{"formula": "amorphous multicomponent oxide with In, Ga and Zn cations in a mole ratio of 1:3:2", "case": "O atom (bonded to 2 In and 1 Ga; 3.66 Å from the defect) at interstitial H (charge -1; as a hydroxyl; nearest metals Ga at 2.4 Å, Zn at 2.5 Å, In at 3.1 Å, Ga at 3.4 Å and Zn at 3.7 Å)", "xc": "r²SCAN", "remark": "not checked against measurements; a learned potential made the glass; it may ionize in a larger cell; metals trap two of the electrons, and in HSE06 such forms are almost never as stable as charge +1; without the cell's charged background, about 0.2 eV higher per unit of positive charge; with the core hole its sign may differ", "initial-state O 1s binding-energy shift (relative to its element's mean in the defect-free film) [eV]": -0.26, "initial-state O 1s binding-energy shift (relative to the same atom without the defect) [eV]": 0.13}
{"formula": "InGaZnO4 in a low-density amorphous state at 5.24 g/cm³", "case": "O atom (bonded to 2 In and 2 Zn; 2.71 Å from the defect) at an O vacancy (charge 0; the missing O was bonded to 1 In, 1 Ga and 1 Zn; nearest metals Ga at 1.5 Å, Zn at 1.7 Å, In at 2.3 Å, Zn at 3.0 Å and Zn at 3.2 Å)", "xc": "r²SCAN", "remark": "not checked against measurements; a learned potential made the glass; the structure isn't a minimum in HSE06; with the core hole its sign may differ", "initial-state O 1s binding-energy shift (relative to its element's mean in the defect-free film) [eV]": -0.03, "initial-state O 1s binding-energy shift (relative to the same atom without the defect) [eV]": 0.17}
{"formula": "amorphous ternary oxide containing indium and zinc in a mole ratio of 5 to 1", "case": "O atom (bonded to 3 In and 1 Zn; 2.61 Å from the defect) at an O vacancy holding one H (charge +1; as H on metal; the missing O was bonded to 4 In; nearest metals In at 2.2 Å, In at 2.3 Å, In at 2.5 Å, In at 2.7 Å and Zn at 2.9 Å)", "xc": "r²SCAN", "remark": "not checked against measurements; a learned potential made the glass; without the cell's charged background, about 0.2 eV higher per unit of positive charge; with the core hole its sign may differ", "initial-state O 1s binding-energy shift (relative to its element's mean in the defect-free film) [eV]": 0.47, "initial-state O 1s binding-energy shift (relative to the same atom without the defect) [eV]": 0.17}
{"formula": "amorphous multicomponent oxide with In, Ga and Zn cations in a mole ratio of 5:1:6", "case": "O atom (bonded to 4 Zn; 2.91 Å from the defect) at an O vacancy holding one H (charge -1; as H on metal; the missing O was bonded to 2 In and 2 Zn; nearest metals In at 1.6 Å, In at 1.9 Å, In at 2.5 Å, Zn at 2.5 Å and Zn at 2.8 Å)", "xc": "r²SCAN", "remark": "not checked against measurements; a learned potential made the glass; it may ionize in a larger cell; metals trap two of the electrons, and in HSE06 such forms are almost never as stable as charge +1; includes a lasting rearrangement of the glass; without the cell's charged background, about 0.2 eV higher per unit of positive charge; with the core hole its sign may differ", "initial-state O 1s binding-energy shift (relative to its element's mean in the defect-free film) [eV]": 0.03, "initial-state O 1s binding-energy shift (relative to the same atom without the defect) [eV]": 0.16}